Mg3Y4Fe2 [P2/m] by MS-B86bl => cell volume per atom 24.9 Å^3/atom
VPtSe3Te [Cm] by rev-vdW-DF2 => magnetic moment 0.14 μ_B/atom
CdBi2S4 [R-3m] by MACE-MPA-0+D3(BJ) (machine-learned potential) => cell volume per atom 24.1 Å^3/atom
InCdAu6Sc8 [C2/m] by rMS-RPBEl (remark: doubtful: it includes the strain energy of another functional's geometry) => formation energy from the elements -0.79 eV/atom
Ti3Zr5Ni8 [I4/mmm], applied [100]–[001] shear of +0.75% by r2SCAN meta-GGA => density of states within about 0.4 eV of the Fermi energy 1.062 states/eV per atom, energy relative to the unstrained structure 0.073 meV/atom, shear stress component 0.213 GPa
Al4Pd2CaSrSi2 [C2] by HSEsol => calculated band-gap energy 0.00 eV
Cr2HfZr2S8 [C2/m] by HSE06 hybrid DFT => calculated band-gap energy 0.00 eV
AlGa2As3 [I-4m2], (001) plane strained biaxially by +1.2% by GW (G0W0@PBE) => calculated direct band gap 1.516 eV
GaAl3SbAs3 [P3m1] by M06 => calculated band-gap energy 1.25 eV
Cu2In3Sn2 [C2/m] by HSE06 hybrid DFT => density of states within about 0.2 eV of the Fermi energy 0.330 states/eV per atom
InBiSb2Te6 [C2], ordered C2 structure with 54% unlike-atom pairs by r2SCAN meta-GGA => density of states within about 0.4 eV of the Fermi energy 0.416 states/eV per atom
MgAl2S4 [R-3m] by r2SCAN+D3(BJ) => directionally averaged hole effective mass (harmonic mean) 0.966 m₀, isotropic shear modulus μ (Hill approximation) 24.27 GPa, VRH-averaged elastic modulus E 61.19 GPa, elastic modulus C11 120.4 GPa, elastic modulus C12 43.35 GPa
Cu2MnHfS4 [Fmm2] by r2SCAN meta-GGA => cell volume per atom 20.2 Å^3/atom
Cu4Sn2SeSTe4 [Cm] by MS-B86bl (remark: doubtful: it includes the strain energy of another functional's geometry) => formation energy from the elements -0.14 eV/atom
Fe2Ba2O5 [P4/mmm], moments aligned in the same direction by HSE06 hybrid DFT => calculated band-gap energy 0.00 eV
In12Fe [Im-3] by DFT (PBEsol) => formation energy from the elements 0.08 eV/atom